First-principles data

monoclinic BiS2Sb3Se4 (space group No. 6) by HSE06+D3(BJ) => mixing enthalpy with respect to R-3m Bi2SSe2 and R-3m Sb2SSe2 -0.023 meV atom⁻¹